Calculated properties

According to r2SCAN+SOC, tetragonal YPd5Al4 (P4/mmm, #123) has an energy of formation of -0.88 eV/atom.

Experiment gives Ni (fcc, Fm-3m) a saturation moment per atom of 0.61 μB (0 K). According to MS-B86bl, rhombohedral Ni (R-3m, #166) has a net moment of 0.70 μB/atom.

According to GGA-PBEsol, In2ScAlO6 (C2/m) has an energy of formation of -2.39 eV/atom.

According to BEEF-vdW, monoclinic La4CoBi2 (P21/m, #11) has a density of states within about 0.4 eV of the Fermi level of 0.955 states/eV per atom and an energy relative to the I4/mmm structure of 49.52 meV/atom.

At the PBEsol+DMFT level, rhombohedral CdMn3Se2Te2 (R3m, #160) (at 0.5 GPa) (remark: not the ground state) shows a largest lasting moment of a d shell in the paramagnet of 4.462 μB and a largest instantaneous moment of a d shell of 4.508 μB.

At the PET-OMat-S (machine-learned potential) level, tetragonal V3Fe4 (I4/mmm, #139) (-2% biaxial strain in the (001) plane) shows an energy relative to the unstrained cell of 8.852 meV/atom and a mean in-plane stress, positive in tension of -5.721 GPa.

According to HSE06 hybrid DFT, monoclinic RhSnTe (P21/c, #14) has a lattice constant a of 6.680 Å, a lattice constant b of 6.602 Å, a lattice constant c of 6.769 Å, a density of 8.747 g/cm³, a mean distance to the nearest neighbour of 2.617 Å and a β of the conventional cell of 117.3 °.

At the r2SCAN meta-GGA level, tetragonal CaCu4As2 (P42/mnm, #136) shows a density of states within about 0.4 eV of the Fermi level of 0.204 states/eV per atom.

At the GGA-PBEsol level, Ba2FePbO6 (Fm-3m) (remark: not the ground state) shows a bulk modulus of 135 GPa.

According to r2SCAN meta-GGA, MgSn5O6 (P4mm) (+1% biaxial strain in the (001) plane) has a mean electron mass of 0.37 m_e.

According to r2SCAN-L, rhombohedral Ca2NiPdO6 (R-3, #148) (R-3 order with 100% unlike pairs) has a mean electron mass of 4.60 m_e.

According to GW (G0W0@r2SCAN), monoclinic W2Mo2Se3Te5 (Cm, #8) has a computed smallest direct gap of 1.465 eV.

At the r2SCAN meta-GGA level, Ta5VRhNi (Pmm2) shows an energy of formation of -0.20 eV/atom.

At the GGA-PBEsol level, hexagonal In5C3N (P63mc, #186) shows a lowest optical phonon at the zone centre (negative if imaginary) of 32.25 cm⁻¹.

At the r2SCAN meta-GGA level, tetragonal Ba2Ag2ZnO2S2 (I4/mmm, #139) shows a mean electron mass of 0.21 m_e.

According to GGA-PBEsol, trigonal YCuS2 (P3m1, #156) has a longitudinal speed of sound in a polycrystal of 5.436 km/s, a transverse speed of sound in a polycrystal of 2.867 km/s and an elastic Debye temperature of 354.6 K.